Cu12 Ga1 Ge3 (P4/mmm, tetragonal) by r²SCAN -> nearest neighbours (Cu–Cu) 2.59 Å, nearest neighbours (Cu–Ga) 2.59 Å, nearest neighbours (Cu–Ge) 2.59 Å
Am1 Ce2 O6 (P$\bar{3}$m1, trigonal) by r²SCAN -> nearest neighbours (Am–O) 2.33 Å, nearest neighbours (Ce–O) 2.34 Å
Ag1 Zr5 (P4/mmm, tetragonal) by r²SCAN -> nearest neighbours (Zr–Ag) 3.03 Å, nearest neighbours (Zr–Zr) 3.16 Å
Ca2 Ga6 Ir1 (C2/m, monoclinic) by r²SCAN -> nearest neighbours (Ir–Ga) 2.53 Å, nearest neighbours (Ca–Ga) 3.02 Å